Simulation summary

Cs6OTeS (P3m1, no. 156)
functional: r²SCAN
maximum zone-centre phonon frequency ω_max of the modelled cell: 230.2 cm⁻¹

WS3 (P4/nmm)
functional: r²SCAN
maximum zone-centre phonon frequency ω_max of the modelled cell: 541.3 cm⁻¹

InSe (I4/mcm, no. 140)
functional: r²SCAN
maximum zone-centre phonon frequency ω_max of the modelled cell: 233.9 cm⁻¹

L12 Pd3Co
functional: EAM (force field)
maximum zone-centre phonon frequency ω_max of the modelled cell: 244.4 cm⁻¹

C2GeSi5 (Pmm2, no. 25)
functional: GFN1-xTB (tight binding)
maximum zone-centre phonon frequency ω_max of the modelled cell: 732.2 cm⁻¹

InAl3S6 (Cm, no. 8)
functional: GGA-PBEsol
maximum zone-centre phonon frequency ω_max of the modelled cell: 514.3 cm⁻¹
formation energy referenced to the I41md phases of In2S3 and Al2S3: -1.638 meV per atom

AuWHf2 (Cmmm, no. 65)
functional: PET-MAD-S 1.6 (machine-learned potential)
maximum zone-centre phonon frequency ω_max of the modelled cell: 169.3 cm⁻¹

BeNa2SiSe4 (I-4)
functional: GGA-PBEsol
maximum zone-centre phonon frequency ω_max of the modelled cell: 500.4 cm⁻¹

Ta2O5 (C2/m, no. 12)
functional: PET-OMAD-S+D3(BJ) (machine-learned potential)
maximum zone-centre phonon frequency ω_max of the modelled cell: 905.4 cm⁻¹

ZnCs2Cl4F (P4/mmm, no. 123)
functional: HSE
maximum zone-centre phonon frequency ω_max of the modelled cell: 229.4 cm⁻¹

Sc2ZnCdSn2 (Amm2)
functional: PET-MAD-S 1.6 (machine-learned potential)
maximum zone-centre phonon frequency ω_max of the modelled cell: 245.9 cm⁻¹

Rb2LuGaBr3Cl3 (P1)
functional: PET-OMAD-S (machine-learned potential)
maximum zone-centre phonon frequency ω_max of the modelled cell: 235.5 cm⁻¹

Ti2HfS6 (C2/m, no. 12)
functional: r2SCAN+D3(BJ)
maximum zone-centre phonon frequency ω_max of the modelled cell: 370.4 cm⁻¹

MgTiZrPd (Cmm2)
functional: PET-OMat-S (machine-learned potential)
maximum zone-centre phonon frequency ω_max of the modelled cell: 253.4 cm⁻¹

MnSr2O3 (C2/m, no. 12)
functional: CHGNet 0.3.0 (machine-learned potential)
remark: doubtful: it relaxed to a cell whose proportions differ from the given one's by over 8%
maximum zone-centre phonon frequency ω_max of the modelled cell: 584.2 cm⁻¹

ZrRb2ClI4Br (I4mm, no. 107)
functional: PET-MAD-S 1.6 (machine-learned potential)
maximum zone-centre phonon frequency ω_max of the modelled cell: 316.4 cm⁻¹